Relaxed structures from a DFT study of C on Si's site at the Si core of the basal 90° Shockley partial in SiC (P63mc)

They can include metastable forms and reference structures, such as a clean host or a free molecule. Learned potentials proposed many of the starting structures, and made any amorphous part.

The defect in the dipole's cell (C449Si447), relaxed in r2SCAN:
896
Lattice="19.5527 -20.1928 -1.5565 17.7566 20.1928 1.5522 0 0 12.3107" pbc="T T T"
Si 8.976 -2.388 -0.186
C 8.891 -5.505 -0.063
C 17.578 -17.962 -0.014
Si 19.368 -17.336 -0.007
C 19.449 -15.44 -0.007
Si 15.938 -14.791 -0.01
Si 21.238 -14.819 -0.01
C 15.97 -12.904 -0.011
C 21.271 -12.915 -0.011
Si 19.497 -12.28 -0.009
Si 24.848 -12.308 -0.019
Si 14.227 -12.238 0.023
C 19.48 -10.391 0.004
C 24.858 -10.397 -0.014
Si 12.469 -9.783 0.026
Si 17.685 -9.757 0.001
Si 23.074 -9.754 -0.011
Si 28.43 -9.76 -0.016
C 12.41 -7.917 -0.015
C 17.717 -7.873 -0.015
C 23.072 -7.844 -0.009
C 28.44 -7.831 -0.009
Si 8.886 -7.354 -0.035
Si 14.182 -7.338 0.004
Si 19.484 -7.244 -0.01
Si 24.855 -7.198 -0.008
Si 30.233 -7.205 -0.017
C 14.139 -5.444 0.005
C 19.432 -5.355 -0.008
C 24.827 -5.285 -0.003
C 30.26 -5.287 -0.021
Si 10.646 -4.89 -0.019
Si 5.41 -4.812 -0.022
Si 15.873 -4.766 -0.004
Si 21.197 -4.708 -0.008
Si 32.081 -4.688 -0.012
Si 26.617 -4.617 0.031
C 10.653 -3.059 -0.009
C 5.492 -2.926 -0.019
C 15.773 -2.87 0.001
C 21.083 -2.813 -0.011
C 32.163 -2.782 -0.017
Si 13.99 -2.264 0.005
Si 3.791 -2.237 0.01
Si 19.262 -2.205 -0.004
Si 24.641 -2.115 0.012
Si 30.375 -2.105 -0.029
C 13.785 -0.374 0.028
C 19.055 -0.318 -0.001
C 36.011 -0.301 -0.006
C 26.563 -2.682 0.091
C 4.055 -0.344 0.071
Si 5.933 0.244 0.122
Si 11.992 0.224 0.071
C 14.302 -10.336 0.157
Si 27.172 0.541 0.37
Si 9.408 0.202 1.201
C 8.073 -3.028 1.362
Si 25.08 0.536 1.404
C 8.967 2.094 1.412
C 20.23 -17.976 1.533
Si 22.038 -17.359 1.536
C 22.116 -15.462 1.529
C 16.802 -15.43 1.527
Si 18.571 -14.792 1.527
Si 23.916 -14.849 1.521
C 13.327 -12.882 1.528
C 18.594 -12.882 1.527
C 23.946 -12.937 1.521
Si 22.17 -12.292 1.525
Si 16.814 -12.245 1.526
C 11.549 -10.412 1.526
C 22.177 -10.392 1.527
C 27.536 -10.408 1.522
C 16.66 -10.331 1.526
Si 9.777 -9.806 1.524
C 15.084 -9.781 1.527
Si 20.389 -9.76 1.528
Si 25.755 -9.753 1.525
C 15.067 -8.098 1.526
C 9.767 -7.943 1.511
C 20.385 -7.861 1.529
C 25.759 -7.831 1.529
Si 11.53 -7.323 1.526
Si 16.805 -7.313 1.529
Si 22.162 -7.226 1.529
Si 27.547 -7.187 1.534
C 6.258 -5.456 1.515
C 11.508 -5.465 1.529
C 16.755 -5.41 1.531
C 22.116 -5.331 1.531
C 27.555 -5.267 1.547
Si 8.031 -4.878 1.457
Si 13.246 -4.804 1.529
Si 18.515 -4.747 1.531
Si 23.889 -4.676 1.533
Si 29.384 -4.654 1.533
C 2.889 -2.87 1.541
C 13.17 -2.91 1.541
C 18.405 -2.848 1.534
C 23.774 -2.781 1.536
C 29.454 -2.757 1.533
Si 6.374 -2.358 1.526
Si 11.399 -2.317 1.526
Si 16.607 -2.226 1.541
Si 21.936 -2.176 1.533
Si 33.117 -2.171 1.527
C 21.693 -0.294 1.53
C 33.361 -0.278 1.5
Si 19.893 0.325 1.54
Si 35.162 0.339 1.524
Si 29.926 0.398 1.524
C 14.382 2.173 1.55
C 19.725 2.218 1.542
Si 5.181 2.798 1.544
Si 10.752 2.755 1.515
Si 16.154 2.818 1.545
Si 21.47 2.864 1.54
Si 31.858 2.897 1.544
C 5.246 4.699 1.535
C 10.687 4.659 1.53
C 16.068 4.71 1.542
C 21.397 4.749 1.545
C 31.922 4.783 1.545
Si 7.054 5.309 1.508
Si 12.469 5.314 1.539
Si 17.838 5.353 1.542
Si 28.428 5.462 1.549
C 7.073 7.231 1.527
C 12.442 7.225 1.54
C 17.799 7.249 1.543
C 23.121 7.283 1.547
C 28.429 7.325 1.543
Si 10.653 7.854 1.537
Si 16.013 7.869 1.543
Si 21.344 7.887 1.544
Si 26.654 7.917 1.548
C 10.656 9.773 1.541
C 16.007 9.764 1.544
C 21.332 9.765 1.542
C 26.65 9.777 1.539
Si 14.229 10.402 1.543
Si 19.56 10.396 1.543
Si 24.872 10.383 1.54
C 14.252 12.309 1.546
C 19.574 12.287 1.544
C 24.869 12.25 1.535
Si 16.041 12.93 1.546
Si 21.349 12.899 1.542
C 16.096 14.825 1.549
C 21.391 14.781 1.543
Si 17.893 15.45 1.549
Si 27.661 -2.091 1.607
C 11.157 -0.426 1.592
C 1.345 -0.315 1.551
C 16.391 -0.339 1.558
Si 3.152 0.304 1.568
Si 14.57 0.279 1.583
C 3.352 2.196 1.551
C 30.084 2.292 1.558
C 24.912 2.388 1.552
Si 26.664 2.994 1.602
C 26.667 4.849 1.574
Si 23.148 5.404 1.551
C 18.005 17.347 1.555
Si 16.257 17.996 1.552
C 28.156 -0.237 1.737
C 6.746 -0.522 1.758
C 8.279 -0.528 2.471
C 14.303 -10.338 2.898
Si 8.81 -2.359 2.905
Si 14.23 -12.24 3.033
Si 12.472 -9.787 3.024
Si 8.885 -7.34 3.045
Si 14.184 -7.339 3.047
C 8.88 -5.481 3.019
C 14.142 -5.445 3.05
Si 10.619 -4.834 3.049
Si 24.681 -2.119 3.044
C 24.411 -0.236 3.001
C 30.82 -0.246 3.015
Si 22.554 0.359 3.049
Si 7.941 2.719 2.971
C 7.953 4.642 3.026
C 17.574 -17.961 3.065
Si 19.364 -17.335 3.067
C 19.446 -15.439 3.063
Si 15.948 -14.778 3.066
Si 21.235 -14.817 3.065
C 15.977 -12.897 3.067
C 21.27 -12.915 3.062
Si 19.495 -12.28 3.063
Si 24.85 -12.31 3.057
C 19.479 -10.391 3.052
C 24.859 -10.398 3.063
Si 17.684 -9.759 3.054
Si 23.075 -9.755 3.064
Si 28.43 -9.76 3.064
C 12.416 -7.927 3.055
C 17.716 -7.875 3.072
C 23.072 -7.845 3.067
C 28.44 -7.83 3.074
Si 19.483 -7.245 3.069
Si 24.855 -7.199 3.068
Si 30.234 -7.205 3.075
C 19.43 -5.357 3.071
C 24.83 -5.289 3.069
C 30.262 -5.288 3.084
Si 5.411 -4.818 3.065
Si 15.872 -4.764 3.068
Si 21.195 -4.71 3.069
Si 32.088 -4.696 3.074
Si 26.62 -4.62 3.075
C 5.497 -2.94 3.073
C 10.576 -2.94 3.056
C 15.77 -2.867 3.077
C 21.077 -2.818 3.07
C 32.183 -2.8 3.079
C 26.571 -2.687 3.078
Si 13.981 -2.257 3.083
Si 3.786 -2.247 3.08
Si 19.259 -2.206 3.072
Si 30.413 -2.109 3.07
C 13.7 -0.373 3.139
C 3.973 -0.349 3.11
C 19.045 -0.32 3.071
C 36.001 -0.3 3.075
Si 5.767 0.241 3.146
Si 0.504 0.324 3.093
Si 17.246 0.306 3.085
Si 32.563 0.363 3.052
C 6.068 2.132 3.067
C 11.662 2.116 3.086
C 17.07 2.2 3.081
C 22.355 2.246 3.081
C 32.71 2.258 3.076
C 27.528 2.38 3.148
Si 13.453 2.779 3.089
Si 18.825 2.841 3.078
Si 24.072 2.93 3.101
Si 34.484 2.874 3.076
Si 29.278 3.002 3.093
C 13.377 4.679 3.08
C 18.741 4.728 3.08
C 24.032 4.802 3.101
C 29.302 4.855 3.083
Si 9.757 5.278 3.064
Si 15.157 5.333 3.082
Si 20.501 5.373 3.082
Si 25.784 5.446 3.107
Si 31.073 5.44 3.082
C 9.756 7.208 3.075
C 15.122 7.237 3.082
C 20.465 7.262 3.082
C 25.772 7.312 3.091
Si 7.975 7.864 3.069
Si 13.332 7.859 3.081
Si 18.684 7.877 3.082
Si 23.996 7.904 3.086
Si 29.313 7.92 3.082
C 13.331 9.767 3.083
C 18.674 9.765 3.082
C 23.988 9.77 3.08
Si 11.552 10.419 3.081
Si 16.9 10.399 3.082
Si 22.215 10.39 3.081
C 11.568 12.344 3.085
C 16.92 12.297 3.084
C 22.219 12.27 3.08
Si 18.701 12.918 3.084
Si 23.993 12.868 3.073
Si 13.366 12.952 3.084
C 18.755 14.808 3.087
C 13.412 14.852 3.085
Si 20.54 15.428 3.084
Si 15.222 15.468 3.087
C 15.329 17.367 3.088
Si 18.912 17.981 3.095
Si 11.822 0.215 3.186
Si 27.876 0.567 3.443
Si 8.341 0.212 4.293
C 8.059 -3.008 4.495
Si 29.97 0.544 4.473
C 8.795 2.081 4.502
C 20.228 -17.974 4.605
Si 22.035 -17.356 4.609
C 22.115 -15.461 4.602
C 16.803 -15.431 4.605
Si 18.581 -14.806 4.607
Si 23.915 -14.847 4.596
C 13.339 -12.859 4.586
C 18.619 -12.911 4.606
C 23.947 -12.936 4.595
Si 16.855 -12.28 4.606
Si 22.17 -12.293 4.6
C 11.586 -10.405 4.581
C 16.859 -10.399 4.609
C 22.174 -10.393 4.599
C 27.534 -10.409 4.599
Si 9.794 -9.807 4.588
Si 15.1 -9.767 4.557
Si 20.387 -9.759 4.598
Si 25.755 -9.753 4.602
C 9.77 -7.945 4.582
C 15.067 -7.892 4.605
C 20.388 -7.86 4.606
C 25.758 -7.829 4.607
Si 11.532 -7.326 4.586
Si 16.823 -7.254 4.608
Si 22.165 -7.223 4.606
Si 27.542 -7.178 4.613
C 6.259 -5.463 4.597
C 11.51 -5.463 4.58
C 16.772 -5.373 4.61
C 22.122 -5.326 4.608
C 27.533 -5.243 4.625
Si 8.023 -4.869 4.556
Si 13.255 -4.818 4.595
Si 18.525 -4.728 4.61
Si 23.901 -4.669 4.606
Si 29.338 -4.603 4.609
C 2.892 -2.865 4.621
C 13.186 -2.933 4.609
C 18.41 -2.837 4.613
C 23.808 -2.766 4.599
C 29.337 -2.629 4.605
Si 11.419 -2.371 4.624
Si 6.378 -2.299 4.609
Si 16.61 -2.224 4.615
Si 21.948 -2.174 4.602
Si 33.128 -2.172 4.609
C 1.36 -0.315 4.641
C 16.405 -0.337 4.622
C 21.693 -0.294 4.579
C 33.361 -0.279 4.607
Si 14.595 0.281 4.639
Si 19.891 0.325 4.6
Si 35.159 0.34 4.617
Si 25.119 0.388 4.6
C 3.366 2.191 4.634
C 14.398 2.176 4.623
C 19.72 2.218 4.616
C 24.959 2.286 4.633
C 30.142 2.394 4.621
Si 10.683 2.682 4.598
Si 5.201 2.783 4.627
Si 16.161 2.821 4.62
Si 21.463 2.864 4.617
Si 31.892 2.94 4.618
C 10.654 4.618 4.61
C 5.253 4.689 4.615
C 16.072 4.711 4.619
C 21.394 4.75 4.621
C 26.665 4.836 4.649
C 31.942 4.812 4.617
Si 7.061 5.295 4.587
Si 12.452 5.294 4.616
Si 17.841 5.355 4.62
Si 23.142 5.417 4.627
Si 28.428 5.451 4.631
C 7.076 7.223 4.604
C 12.434 7.215 4.618
C 17.8 7.25 4.621
C 23.117 7.291 4.625
C 28.429 7.318 4.622
Si 10.651 7.854 4.614
Si 16.014 7.869 4.62
Si 21.341 7.89 4.622
Si 26.655 7.915 4.626
C 10.655 9.773 4.618
C 16.008 9.765 4.621
C 21.33 9.767 4.62
C 26.65 9.775 4.615
Si 14.23 10.404 4.621
Si 19.559 10.396 4.621
Si 24.874 10.385 4.618
C 14.251 12.312 4.623
C 19.573 12.286 4.622
C 24.87 12.255 4.612
Si 16.041 12.931 4.623
Si 21.348 12.898 4.62
C 16.096 14.826 4.625
C 21.39 14.779 4.621
Si 17.893 15.452 4.626
C 18.004 17.35 4.632
Si 16.254 17.996 4.63
Si 27.379 -2.062 4.674
C 6.595 -0.403 4.688
Si 3.18 0.299 4.666
Si 26.67 2.975 4.676
C 11.028 -0.54 4.835
C 26.895 -0.23 4.799
C 9.485 -0.557 5.511
Si 8.977 -2.388 5.97
C 17.578 -17.962 6.141
Si 19.369 -17.34 6.146
C 19.453 -15.447 6.144
Si 15.94 -14.791 6.144
Si 21.241 -14.822 6.144
C 15.972 -12.902 6.144
C 21.28 -12.92 6.142
Si 14.212 -12.266 6.137
Si 19.509 -12.286 6.143
Si 24.848 -12.309 6.135
C 14.213 -10.396 6.116
C 19.515 -10.395 6.143
C 24.857 -10.397 6.139
Si 12.44 -9.788 6.134
Si 17.739 -9.764 6.144
Si 23.074 -9.755 6.14
Si 28.429 -9.76 6.139
C 12.415 -7.916 6.135
C 17.719 -7.873 6.145
C 23.072 -7.844 6.145
C 28.44 -7.831 6.146
Si 8.888 -7.354 6.119
Si 14.174 -7.287 6.142
Si 19.487 -7.241 6.146
Si 24.854 -7.198 6.146
Si 30.233 -7.205 6.138
C 8.893 -5.505 6.091
C 14.133 -5.411 6.145
C 19.435 -5.351 6.148
C 30.26 -5.287 6.135
Si 10.648 -4.89 6.135
Si 5.411 -4.813 6.134
Si 15.875 -4.751 6.149
Si 21.2 -4.706 6.146
Si 32.081 -4.688 6.144
C 10.655 -3.059 6.145
C 5.492 -2.926 6.137
C 21.085 -2.811 6.144
C 32.163 -2.781 6.139
Si 19.265 -2.199 6.15
Si 30.375 -2.105 6.127
C 24.234 -0.26 6.104
C 36.011 -0.301 6.149
C 30.642 -0.213 6.08
Si 22.489 0.35 6.129
Si 32.497 0.375 6.125
C 11.689 2.118 6.141
Si 7.952 2.723 6.09
C 7.956 4.645 6.125
Si 9.758 5.282 6.144
Si 7.974 7.863 6.146
C 24.827 -5.285 6.152
Si 26.617 -4.617 6.186
C 15.774 -2.861 6.156
C 26.563 -2.682 6.247
Si 13.989 -2.262 6.156
Si 3.791 -2.237 6.166
Si 24.641 -2.115 6.167
C 13.784 -0.373 6.181
C 4.055 -0.345 6.226
C 19.055 -0.314 6.152
Si 11.992 0.225 6.225
Si 0.499 0.326 6.166
Si 17.241 0.307 6.165
C 6.098 2.141 6.183
C 17.068 2.2 6.162
C 22.347 2.246 6.152
C 32.698 2.261 6.155
C 27.518 2.359 6.227
Si 13.465 2.791 6.153
Si 18.825 2.838 6.158
Si 24.067 2.935 6.155
Si 34.481 2.871 6.158
Si 29.272 2.954 6.175
C 13.382 4.685 6.155
C 18.742 4.727 6.159
C 24.03 4.804 6.159
C 29.3 4.83 6.167
Si 15.16 5.336 6.156
Si 20.502 5.372 6.161
Si 25.785 5.445 6.181
Si 31.071 5.443 6.15
C 9.756 7.21 6.152
C 15.123 7.238 6.158
C 20.465 7.261 6.161
C 25.774 7.311 6.168
Si 13.333 7.858 6.156
Si 18.684 7.877 6.16
Si 23.998 7.903 6.163
Si 29.322 7.928 6.151
C 13.333 9.765 6.158
C 18.674 9.764 6.16
C 23.989 9.77 6.158
Si 11.554 10.414 6.159
Si 16.899 10.398 6.16
Si 22.215 10.39 6.159
C 11.574 12.332 6.163
C 16.919 12.298 6.162
C 22.22 12.269 6.158
Si 13.369 12.949 6.164
Si 18.701 12.918 6.162
Si 23.994 12.865 6.153
C 13.417 14.849 6.167
C 18.754 14.809 6.164
Si 20.541 15.43 6.163
Si 15.225 15.467 6.166
C 15.335 17.366 6.169
Si 18.914 17.981 6.175
Si 5.933 0.244 6.277
Si 27.171 0.541 6.526
Si 9.407 0.202 7.356
C 8.074 -3.029 7.517
Si 8.033 -4.878 7.612
Si 25.08 0.536 7.559
C 8.967 2.094 7.567
C 20.23 -17.978 7.688
Si 22.039 -17.361 7.691
C 22.117 -15.464 7.684
C 16.806 -15.429 7.682
Si 18.583 -14.806 7.682
Si 23.917 -14.85 7.677
C 13.334 -12.872 7.683
C 18.622 -12.911 7.682
C 23.95 -12.938 7.676
Si 16.857 -12.28 7.682
Si 22.174 -12.294 7.68
C 11.563 -10.405 7.682
C 16.859 -10.397 7.682
C 22.185 -10.394 7.682
C 27.534 -10.408 7.678
Si 9.785 -9.806 7.679
Si 15.089 -9.774 7.682
Si 20.404 -9.761 7.683
Si 25.753 -9.754 7.68
C 9.769 -7.943 7.666
C 15.064 -7.894 7.681
C 20.389 -7.862 7.685
C 25.758 -7.831 7.685
Si 11.534 -7.327 7.681
Si 16.824 -7.257 7.684
Si 22.164 -7.225 7.685
Si 27.546 -7.187 7.69
C 6.26 -5.457 7.671
C 11.512 -5.467 7.684
C 16.773 -5.372 7.687
C 22.117 -5.331 7.686
C 27.555 -5.267 7.702
Si 13.244 -4.792 7.684
Si 18.526 -4.727 7.687
Si 23.89 -4.675 7.689
Si 29.384 -4.654 7.688
C 2.889 -2.87 7.696
C 13.169 -2.902 7.697
C 18.412 -2.834 7.689
C 23.774 -2.781 7.691
C 29.454 -2.757 7.689
Si 6.375 -2.358 7.681
Si 11.398 -2.315 7.681
Si 16.61 -2.219 7.696
Si 21.937 -2.175 7.688
Si 33.117 -2.171 7.683
C 11.156 -0.425 7.747
C 1.345 -0.315 7.706
C 16.392 -0.334 7.713
C 21.692 -0.293 7.686
C 33.36 -0.277 7.656
Si 3.152 0.304 7.723
Si 14.569 0.278 7.738
Si 19.893 0.327 7.695
Si 35.162 0.339 7.679
Si 29.926 0.399 7.679
C 3.352 2.196 7.705
C 14.381 2.173 7.705
C 19.726 2.219 7.697
C 30.084 2.294 7.713
C 24.913 2.388 7.707
Si 5.181 2.798 7.699
Si 10.752 2.755 7.67
Si 16.153 2.818 7.701
Si 21.47 2.865 7.695
Si 31.857 2.902 7.698
C 5.246 4.699 7.69
C 10.687 4.659 7.686
C 16.068 4.71 7.698
C 21.398 4.749 7.7
C 31.92 4.792 7.695
C 26.67 4.851 7.728
Si 7.054 5.308 7.663
Si 12.469 5.314 7.694
Si 17.838 5.353 7.698
Si 23.149 5.404 7.707
Si 28.432 5.465 7.702
C 7.073 7.231 7.681
C 12.442 7.225 7.696
C 17.799 7.249 7.698
C 23.122 7.283 7.703
C 28.437 7.33 7.694
Si 10.652 7.854 7.693
Si 16.013 7.869 7.698
Si 21.345 7.887 7.7
Si 26.66 7.918 7.701
C 10.655 9.772 7.697
C 16.007 9.764 7.699
C 21.333 9.765 7.698
C 26.661 9.778 7.688
Si 14.229 10.402 7.699
Si 19.561 10.396 7.699
Si 24.879 10.383 7.693
C 14.252 12.309 7.702
C 19.574 12.287 7.7
C 24.871 12.25 7.69
Si 16.041 12.93 7.702
Si 21.35 12.898 7.697
C 16.096 14.825 7.704
C 21.391 14.781 7.698
Si 17.893 15.45 7.705
C 18.005 17.347 7.71
Si 16.257 17.996 7.707
Si 27.661 -2.09 7.763
Si 26.665 2.995 7.757
C 6.747 -0.523 7.913
C 28.156 -0.236 7.893
C 8.279 -0.528 8.627
Si 8.811 -2.359 9.061
Si 7.941 2.719 9.127
C 17.574 -17.962 9.221
Si 19.365 -17.339 9.225
C 19.45 -15.446 9.222
Si 15.95 -14.777 9.223
Si 21.239 -14.821 9.221
C 15.979 -12.894 9.223
C 21.278 -12.919 9.22
Si 14.215 -12.268 9.23
Si 19.507 -12.286 9.221
Si 24.85 -12.311 9.214
C 14.215 -10.399 9.248
C 19.514 -10.395 9.223
C 24.859 -10.398 9.221
Si 12.443 -9.792 9.227
Si 17.738 -9.766 9.222
Si 23.074 -9.756 9.224
Si 28.429 -9.76 9.22
C 12.421 -7.926 9.216
C 17.718 -7.874 9.223
C 23.072 -7.845 9.224
C 28.44 -7.83 9.229
Si 8.887 -7.341 9.201
Si 14.176 -7.288 9.22
Si 19.486 -7.242 9.224
Si 24.855 -7.199 9.224
Si 30.233 -7.205 9.231
C 8.882 -5.481 9.176
C 14.136 -5.412 9.22
C 19.434 -5.353 9.226
C 24.83 -5.289 9.225
C 30.262 -5.288 9.239
Si 5.411 -4.818 9.22
Si 10.622 -4.835 9.205
Si 15.875 -4.749 9.226
Si 21.198 -4.708 9.225
Si 32.087 -4.695 9.23
Si 26.62 -4.62 9.231
C 5.497 -2.94 9.228
C 10.578 -2.94 9.212
C 15.771 -2.857 9.233
C 21.079 -2.816 9.226
C 32.182 -2.8 9.234
C 26.571 -2.686 9.234
Si 13.98 -2.256 9.243
Si 3.786 -2.247 9.235
Si 19.262 -2.201 9.229
Si 24.682 -2.119 9.2
Si 30.413 -2.109 9.225
C 19.046 -0.317 9.228
C 36.001 -0.3 9.23
C 24.411 -0.236 9.156
C 30.82 -0.245 9.17
Si 0.504 0.323 9.248
Si 17.246 0.307 9.242
Si 22.554 0.36 9.205
Si 32.563 0.366 9.207
C 6.067 2.132 9.222
C 11.662 2.117 9.241
C 17.07 2.201 9.237
C 22.356 2.247 9.237
C 32.709 2.263 9.232
Si 13.453 2.779 9.245
Si 18.825 2.841 9.234
Si 34.485 2.874 9.232
Si 29.278 3.005 9.248
C 7.952 4.642 9.181
C 13.377 4.678 9.236
C 18.742 4.729 9.236
C 29.303 4.858 9.238
Si 9.757 5.278 9.22
Si 15.157 5.333 9.237
Si 20.502 5.373 9.238
Si 31.073 5.446 9.237
C 9.755 7.208 9.23
C 15.122 7.237 9.237
C 20.465 7.262 9.238
C 25.778 7.315 9.246
Si 7.974 7.863 9.224
Si 13.332 7.859 9.237
Si 18.684 7.877 9.237
Si 24.001 7.904 9.241
Si 29.318 7.925 9.237
C 13.331 9.767 9.238
C 18.674 9.764 9.237
C 23.995 9.771 9.235
Si 11.551 10.419 9.236
Si 16.9 10.399 9.238
Si 22.219 10.39 9.236
C 11.568 12.344 9.24
C 16.92 12.297 9.24
C 22.221 12.27 9.235
Si 18.701 12.918 9.239
Si 23.995 12.867 9.229
Si 13.366 12.952 9.239
C 18.755 14.808 9.242
C 13.412 14.852 9.241
Si 20.54 15.428 9.24
Si 15.222 15.468 9.242
C 15.328 17.367 9.244
Si 18.912 17.981 9.25
C 13.699 -0.373 9.296
C 3.973 -0.349 9.265
Si 5.767 0.241 9.301
Si 11.821 0.215 9.342
C 27.529 2.381 9.304
Si 24.073 2.931 9.257
C 24.034 4.803 9.256
Si 25.787 5.448 9.263
Si 27.877 0.568 9.599
Si 8.341 0.212 10.448
Si 29.97 0.545 10.628
C 9.77 -7.945 10.741
Si 11.532 -7.326 10.747
C 11.51 -5.463 10.739
Si 8.023 -4.869 10.711
C 8.059 -3.008 10.651
C 21.693 -0.294 10.735
C 8.795 2.081 10.658
Si 7.061 5.295 10.743
C 20.229 -17.974 10.764
Si 22.035 -17.356 10.766
C 22.115 -15.461 10.76
C 16.803 -15.431 10.762
Si 18.581 -14.806 10.762
Si 23.915 -14.847 10.753
C 13.339 -12.858 10.783
C 18.619 -12.911 10.761
C 23.947 -12.936 10.753
Si 16.855 -12.28 10.762
Si 22.17 -12.293 10.76
C 11.586 -10.405 10.78
C 16.859 -10.399 10.759
C 22.174 -10.393 10.765
C 27.534 -10.409 10.755
Si 9.793 -9.807 10.764
Si 15.1 -9.767 10.808
Si 20.387 -9.759 10.768
Si 25.755 -9.753 10.759
C 15.067 -7.892 10.758
C 20.388 -7.86 10.763
C 25.758 -7.829 10.763
Si 16.823 -7.254 10.76
Si 22.165 -7.223 10.763
Si 27.542 -7.178 10.768
C 6.259 -5.463 10.752
C 16.772 -5.373 10.763
C 22.122 -5.326 10.764
C 27.533 -5.243 10.781
Si 13.255 -4.818 10.766
Si 18.525 -4.728 10.765
Si 23.901 -4.669 10.762
Si 29.338 -4.603 10.764
C 2.892 -2.864 10.776
C 13.186 -2.933 10.773
C 18.41 -2.837 10.768
C 23.808 -2.766 10.754
C 29.337 -2.628 10.761
Si 11.419 -2.371 10.782
Si 6.378 -2.299 10.764
Si 16.61 -2.224 10.773
Si 21.948 -2.174 10.759
Si 33.128 -2.172 10.764
Si 27.379 -2.062 10.829
C 6.595 -0.403 10.843
C 1.36 -0.315 10.797
C 16.405 -0.337 10.78
C 33.361 -0.279 10.762
Si 3.18 0.299 10.822
Si 14.595 0.281 10.796
Si 19.891 0.325 10.758
Si 35.159 0.34 10.772
Si 25.12 0.388 10.755
C 3.366 2.19 10.79
C 14.398 2.176 10.778
C 19.721 2.218 10.772
C 24.96 2.287 10.788
C 30.142 2.396 10.777
Si 10.683 2.683 10.754
Si 5.201 2.783 10.783
Si 16.161 2.821 10.776
Si 21.463 2.864 10.773
Si 31.891 2.945 10.775
Si 26.671 2.977 10.831
C 10.654 4.618 10.765
C 5.253 4.689 10.771
C 16.072 4.711 10.775
C 21.395 4.75 10.776
C 26.668 4.838 10.805
C 31.94 4.82 10.778
Si 12.451 5.294 10.771
Si 17.841 5.355 10.775
Si 23.143 5.417 10.782
Si 28.432 5.454 10.788
C 7.076 7.223 10.76
C 12.434 7.215 10.773
C 17.8 7.25 10.776
C 23.118 7.291 10.779
C 28.437 7.323 10.783
Si 10.65 7.854 10.77
Si 16.014 7.869 10.775
Si 21.342 7.89 10.777
Si 26.661 7.917 10.784
C 10.655 9.773 10.774
C 16.007 9.765 10.776
C 21.332 9.767 10.775
C 26.661 9.776 10.777
Si 14.23 10.404 10.776
Si 19.56 10.396 10.776
Si 24.88 10.385 10.775
C 14.251 12.312 10.778
C 19.573 12.286 10.777
C 24.872 12.255 10.768
Si 16.041 12.931 10.778
Si 21.349 12.898 10.775
C 16.096 14.826 10.781
C 21.39 14.779 10.776
Si 17.893 15.452 10.781
C 18.004 17.351 10.787
Si 16.253 17.996 10.785
C 11.027 -0.539 10.991
C 26.895 -0.23 10.954
C 9.485 -0.557 11.667
C 30.642 -0.213 12.234
Si 7.952 2.722 12.246
C 24.234 -0.26 12.259
Si 0.499 0.326 12.323
Si 17.241 0.306 12.322
Si 22.49 0.35 12.285
Si 32.497 0.375 12.28
C 6.098 2.141 12.339
C 11.689 2.118 12.297
C 17.068 2.2 12.318
C 22.347 2.246 12.307
C 32.698 2.261 12.31
Si 13.465 2.791 12.308
Si 18.825 2.838 12.314
Si 24.067 2.935 12.31
Si 34.481 2.871 12.313
Si 29.272 2.954 12.332
C 7.956 4.645 12.281
C 13.382 4.686 12.311
C 18.741 4.727 12.315
C 24.03 4.804 12.314
C 29.3 4.83 12.326
Si 9.758 5.282 12.3
Si 15.16 5.336 12.312
Si 20.502 5.372 12.316
Si 25.785 5.445 12.336
Si 31.071 5.443 12.325
C 9.756 7.21 12.307
C 15.123 7.239 12.313
C 20.465 7.261 12.316
C 25.774 7.311 12.322
Si 7.974 7.863 12.302
Si 13.333 7.858 12.311
Si 18.684 7.877 12.315
Si 23.997 7.903 12.318
Si 29.322 7.928 12.323
C 13.333 9.765 12.313
C 18.674 9.764 12.315
C 23.989 9.77 12.312
Si 11.554 10.414 12.314
Si 16.899 10.399 12.315
Si 22.215 10.39 12.313
C 11.574 12.332 12.318
C 16.919 12.298 12.317
C 22.22 12.269 12.313
Si 13.369 12.949 12.319
Si 18.701 12.919 12.317
Si 23.994 12.865 12.308
C 13.417 14.849 12.322
C 18.754 14.809 12.319
Si 20.541 15.43 12.318
Si 15.225 15.467 12.321
C 15.335 17.366 12.324
Si 18.914 17.981 12.33
C 27.518 2.359 12.383
